Simulation summary

When an O atom (of a hydroxyl; neighbours In at 2.13 Å (which has 5 O), In at 2.26 Å (6 O), In at 2.56 Å (6 O); H at 0.979 Å; 0.98 Å from the defect) at interstitial H (charge -1; as a hydroxyl; nearest metals In at 2.7 Å, In at 2.7 Å, Ga at 2.9 Å, In at 3.0 Å and In at 3.0 Å) in amorphous indium gallium oxide with an atomic In:Ga ratio of 1:1 is calculated with LAK ΔSCF on r²SCAN geometries (remark: a learned potential made the glass; metals trap two of the electrons, and in HSE06 such forms are almost never as stable as charge +1; without the cell's charged background, about 0.2 eV higher per unit of positive charge), the oxygen 1s core-level binding energy minus its mean value in the film without defects is 1.19 eV.
We ran r²SCAN ΔSCF on tungsten at the indium position (W_In) in bixbyite diindium trioxide (charge +3, on the In site with 6 O at 2.13 to 2.23 Å, atom: O with 1 W at 1.88 Å and 3 In at 2.32 to 2.43 Å, 1.9 Å from the defect) (remark: such values missed their lab check) and found that its change in oxygen 1s binding energy from its perfect-crystal value is 1.99 eV, its O 1s initial-state CLS vs. defect-free bulk is 2.13 eV and its final-state contribution to the O 1s core-level shift relative to the perfect crystal is -0.14 eV.
When an O atom (neighbours Ga at 1.89 Å (which has 4 O), Ga at 1.92 Å (4 O), In at 2.20 Å (5 O), Zn at 2.20 Å (5 O); 2.54 Å from the defect) at an O vacancy (charge +2; the missing O was bonded to 3 In and 1 Ga; nearest metals Ga at 2.2 Å, In at 2.2 Å, In at 2.3 Å, In at 2.6 Å and Ga at 3.4 Å) in amorphous form of InGaZnO₄ is calculated with LAK ΔSCF on r²SCAN geometries (remark: not checked against measurements; a learned potential made the glass; without the cell's charged background, about 0.2 eV higher per unit of positive charge), the oxygen 1s core-level binding energy minus its mean value in the film without defects is 1.27 eV.
We ran r²SCAN ΔSCF on r²SCAN+rVV10 geometries on an O atom (bonded to C, and to Ir of the surface) of intact adsorbed CF3COOH on Ir(111), with a quarter layer of O in fcc hollows (2×2) (coverage 0.98 per nm²) (remark: not checked against measurements; at best metastable, as a reacted form is lower; a bond of the surface opens) and found that its ΔBE(O 1s) vs. O bonded to C in CF₃COOH(g) (adsorbate-free surface work function Φ added) is -3.43 eV, its initial-state O 1s chemical shift referenced to C-bonded O in the free CF₃COOH molecule, after adding the surface's pre-adsorption work function is 0.26 eV and its final-state component ΔE_final of the O 1s shift from O bonded to C in CF₃COOH gas, after addition of the work function of the surface without adsorbate is -3.69 eV.
We ran PBEsol ΔSCF on HSE06 geometries on an O atom (bonded to 2 Si at 1.62 to 1.64 Å with an angle of 123°; 0.4 Å from the defect's centre; 1.4 Å into the amorphous Si4O5N2 from the interface) at an N vacancy (charge 0; spin moment 1 μB; 1.0 Å into the amorphous Si4O5N2 from the interface) in a stack of Si₄O₅N₂ film on the Si(001) substrate (remark: atoms' shifts narrowly missed their lab check; one small model of the interface; the mean of any spin-split line; atoms move off their sites) and found that its ΔE_B(O 1s) relative to the same atom in the defect-free system is 0.85 eV.
We ran HSE06 ΔSCF on r²SCAN geometries on aluminum at the lanthanum position (Al_La) in hexagonal lanthanum sesquioxide (charge 0, atom: O with 1 Al at 1.79 Å and 3 La at 2.54 to 2.65 Å, 1.8 Å from the defect) (remark: such values missed their lab check) and found that its O 1s XPS chemical shift vs. the equivalent site in the defect-free crystal is 0.39 eV and its O 1s core-level binding energy shift relative to the average over O sites in the perfect crystal is 0.52 eV.
We ran HSE06 ΔSCF on an O atom (bonded to 2 Si at 1.65 Å with an angle of 141°; 6.2 Å into the amorphous SiO2 from the interface at the metal face (0001) of Al0.25Ga0.75N) in a stack of SiO₂/Al₀.₂₅Ga₀.₇₅N (polar faces) (remark: atoms' shifts narrowly missed their lab check; one small model of the interface) and found that its O 1s binding energy shift relative to the average inside the amorphous SiO₂ is 0.20 eV.
When an O atom (neighbours Ga at 1.81 Å (which has 4 O), Ga at 1.92 Å (5 O), In at 2.18 Å (6 O)) in amorphous In-Ga-Zn-O (In:Ga:Zn = 2:2:1) (non-defective cell, melt-quench realization 1) is calculated with r²SCAN ΔSCF (remark: not checked against measurements; a learned potential made the glass), the oxygen 1s core-level binding energy minus its mean value in the film without defects is 0.23 eV.
When an O atom (bonded to 2 Si at 1.62 to 1.64 Å with an angle of 145°; 1.1 Å into the amorphous Al2SiO5 from the interface at the N face (000-1) of GaN) in a stack of Al2SiO5 on GaN(0001) is calculated with r²SCAN ΔSCF on HSE06 geometries (remark: atoms' shifts narrowly missed their lab check; one small model of the interface), the O 1s binding energy shift relative to the average inside the amorphous Al₂SiO₅ is 0.00 eV.
When an O atom (bonded to 2 Si at 1.64 to 1.71 Å with an angle of 134°; 2.8 Å from the defect's centre; 2.1 Å into the Si from the interface) at a regular Si-Si bond with added H (charge +1; 1.9 Å into the Si from the interface) in a stack of SiO₂-covered Si(001) (model #2) is calculated with r²SCAN ΔSCF on HSE06 geometries (remark: atoms' shifts narrowly missed their lab check; one small model of the interface; includes this model's interface dipole), the O 1s core-electron binding energy shift (ΔCEBE), zeroed at the interior average of the amorphous SiO₂ film without the defect is -0.75 eV.
We ran r²SCAN ΔSCF on HSE06 geometries on an O atom (bonded to 2 Si at 1.63 to 1.67 Å with an angle of 117°; 3.1 Å from the defect's centre; 0.4 Å into the amorphous SiO2 from the interface) at a Ge dangling bond (backed by two Si and one Ge) (charge +1; 1.7 Å into the Si0.5Ge0.5 from the interface) in a stack of SiO₂ on fully relaxed (001) Si₀.₅Ge₀.₅ (remark: atoms' shifts narrowly missed their lab check; one small model of the interface; the alloy is an ordered stand-in; a final state kept from drawing electrons into an empty level) and found that its O 1s core-electron binding energy shift (ΔCEBE), zeroed at the interior average of the amorphous SiO₂ film without the defect is -0.89 eV.
We ran HSE06 ΔSCF on r²SCAN geometries on a native oxygen interstitial neighboring aluminum at the gallium position (Oᵢ–Al_Ga) in beta-gallium sesquioxide (C2/m, monoclinic) (charge -2, on the Ga site with 6 O at 1.94 to 2.08 Å, atom: O with 4 Ga at 2.03 to 2.07 Å and 3 O at 2.38 to 2.41 Å, part of the defect) (remark: such values missed their lab check) and found that its O 1s core-level binding energy shift relative to the average over O sites in the perfect crystal is -2.28 eV.
When an O atom (bonded to 1 Ti at 2.01 Å and 3 Zr at 2.30 to 2.48 Å; 4.0 Å from the defect's centre; 2.1 Å into the monoclinic ZrO2(010) from the electrode's outer plane) at an O vacancy (2.0 Å into the monoclinic ZrO2(010) from the electrode's outer plane) in a stack of TiN(001)/m-ZrO₂(010)/TiN(001) (+5.5 O/nm²) is calculated with LAK ΔSCF on r²SCAN geometries (remark: atoms' shifts narrowly missed their lab check; one small model of the interface; includes a wider rearrangement of the stack; atoms move off their sites; the defect has rebonded away from its first site; the shift's zero is unsure by a few tenths of an eV), the O 1s XPS chemical shift relative to the average binding energy 3–5.5 Å from the metal electrode in defect-free monoclinic ZrO₂(010) is -0.56 eV.
We ran HSE06 ΔSCF on an O atom (bonded to 1 Zr at 2.01 Å and 2 Hf at 2.05 to 2.21 Å; 4.6 Å into the amorphous Hf0.5Zr0.5O2 from the SiO2/Hf0.5Zr0.5O2 interface nearest the channel's upper face) in a stack of Hf₀.₅Zr₀.₅O₂-on-SiO₂ dielectric stack on the (001) surface of silicon (remark: atoms' shifts narrowly missed their lab check; one small model of the interface; a final state kept from drawing electrons into an empty level; includes this model's interface dipole) and found that its O 1s CLS (ref. mean BE inside a-SiO₂ on the upper channel surface) is -1.10 eV.
When an O atom (in C5MoO5; bonded to C; 3.4 Å above the adsorbate-free surface's top heavy atom) of reacted Mo(CO)6 (split into C5MoO5 (on Mo and O) and CO (on Mo)) on Mo(110), with half a layer of O in threefold hollows (2×1) (coverage 0.89 per nm²) is calculated with RPBE ΔSCF on r²SCAN+rVV10 geometries (remark: not checked against measurements; other products may be lower), the O 1s XPS chemical shift (work function of the adsorbate-free surface added) from O bound to C in gas-phase molybdenum hexacarbonyl is -2.12 eV.
We ran r²SCAN ΔSCF on r²SCAN+rVV10 geometries on an O atom (in CH3O3S; bonded to S, and to Zr of the surface; one of 2 alike) of reacted MeSO3H (split into CH3O3S (on Zr) and H (on O)) on hydroxylated monoclinic ZrO2(-111), with 4.5 bridging OH per nm² (coverage 0.75 per nm²) (remark: not checked against measurements; other products may be lower) and found that its O 1s binding energy shift relative to O bonded to S in gas-phase methanesulfonic acid is -1.33 eV, its initial-state part of the O 1s shift (relative to O bonded to S in gaseous MeSO3H) is 0.36 eV and its final-state (screening) part of the O 1s shift (relative to O bonded to S in gaseous MeSO3H) is -1.69 eV.
We ran LAK ΔSCF on r²SCAN geometries on an O atom (of a hydroxyl; neighbours Ga at 1.94 Å (which has 5 O), In at 2.18 Å (5 O); H at 0.965 Å; 0.96 Å from the defect) at interstitial H (charge -1; as a hydroxyl; nearest metals Ga at 2.4 Å, Ga at 2.7 Å, In at 2.7 Å, Ga at 2.9 Å and Ga at 3.6 Å) in amorphous In-Ga oxide (In:Ga = 1:5) (remark: a learned potential made the glass; metals trap two of the electrons, and in HSE06 such forms are almost never as stable as charge +1; includes a lasting rearrangement of the glass; without the cell's charged background, about 0.2 eV higher per unit of positive charge) and found that its oxygen 1s core-level binding energy minus its mean value in the film without defects is 0.92 eV.
We ran HSE06 ΔSCF on an O atom (bonded to 2 Si at 1.62 Å with an angle of 166°; 2.3 Å from the defect's centre; 1.8 Å into the amorphous SiO2 from the interface at the C face (000-1) of 4H-SiC) at interstitial H (charge 0; spin moment 1 μB; 0.3 Å into the amorphous SiO2 from the interface at the C face (000-1) of 4H-SiC) in a stack of SiO₂/4H-SiC (polar faces) (remark: atoms' shifts narrowly missed their lab check; one small model of the interface; the mean of any spin-split line) and found that its ΔE_B(O 1s) relative to the same atom in the defect-free system is 0.02 eV.
We ran HSE06 ΔSCF on r²SCAN+rVV10 geometries on an O atom (in C3H9HfO3; bonded to C and Hf; accepting an H bond from O; one of 3 alike) of the adsorbed product of the step O-H* + Hf(OMe)4 → O-Hf(OMe)3* + MeOH on low-cristobalite SiO₂ (101) facet terminated by single silanols at 4.9/nm² (surface coverage 0.61 nm⁻²) (remark: not checked against measurements; the product may have lower forms) and found that its O 1s core-level shift (CLS) from the O with bonded neighbors C and Hf in an isolated Hf(OMe)4 molecule is 0.32 eV.
We ran HSE06 ΔSCF on an O atom (bonded to 4 Hf at 2.11 to 2.59 Å; 4.5 Å from the defect's centre; 3.4 Å into the amorphous HfO2 from the interface) at an O vacancy (charge +1; spin moment 1 μB; 4.1 Å into the amorphous HfO2 from the interface) in a stack of amorphous HfO₂ film on amorphous Al₂O₃ (remark: atoms' shifts narrowly missed their lab check; one small model of the interface; the mean of any spin-split line; includes a wider rearrangement of the stack) and found that its ΔE_B(O 1s) relative to the same atom in the defect-free system is 0.23 eV.
When an O atom (bonded to 1 H at 0.97 Å and 2 Hf at 2.23 to 2.25 Å; bonded to the added H; at the interface) at interstitial H (charge +1; 0.4 Å into the amorphous HfO2 from the interface) in a stack of amorphous HfO₂ film on amorphous InGaZnO₄ is calculated with HSE06 ΔSCF (remark: atoms' shifts narrowly missed their lab check; one small model of the interface; includes a wider rearrangement of the stack), the O 1s core-electron binding energy shift (ΔCEBE), zeroed at the interior average of the amorphous InGaZnO₄ film without the defect is 0.91 eV.
When an O atom (neighbours Zn at 1.97 Å (which has 5 O), Zn at 1.98 Å (3 O), In at 2.06 Å (5 O), Zn at 2.43 Å (4 O); 2.81 Å from the defect) at interstitial H (charge -1; as H on metal; nearest metals Zn at 1.6 Å, Zn at 1.7 Å, In at 2.7 Å, In at 3.4 Å and Ga at 3.6 Å) in amorphous In-Ga-Zn oxide (In:Ga:Zn = 5:1:6) is calculated with r²SCAN ΔSCF (remark: not checked against measurements; a learned potential made the glass; usually not the lowest form at this charge; includes a lasting rearrangement of the glass; without the cell's charged background, about 0.2 eV higher per unit of positive charge), the oxygen 1s core-level binding energy minus its mean value in the film without defects is -0.51 eV.
When an O atom (bonded to H and O, and to Mg of the surface; donating an H bond to O; one of 2 alike) of intact adsorbed H2O2 on clean (100) surface of MgO (surface coverage 0.71 nm⁻²) is calculated with HSE06 ΔSCF on r²SCAN+rVV10 geometries (remark: not checked against measurements; less sure, as electrons probably drifted into a level that the hole pulls down), the O 1s core-level shift with respect to O bound to H and another O in gaseous H₂O₂ is -3.10 eV.
When an O atom (of a hydroxyl; neighbours Zn at 2.01 Å (which has 5 O), In at 2.25 Å (4 O); H at 0.981 Å; 0.98 Å from the defect) at interstitial H (charge -1; as a hydroxyl; nearest metals Zn at 2.4 Å, Zn at 2.4 Å, Zn at 2.6 Å, In at 2.9 Å and In at 3.0 Å) in amorphous In-Ga-Zn oxide (In:Ga:Zn = 2:1:2) is calculated with r²SCAN ΔSCF (remark: a learned potential made the glass; it may ionize in a larger cell; metals trap two of the electrons, and in HSE06 such forms are almost never as stable as charge +1; includes a lasting rearrangement of the glass; without the cell's charged background, about 0.2 eV higher per unit of positive charge), the oxygen 1s core-level binding energy minus its mean value in the film without defects is 0.00 eV.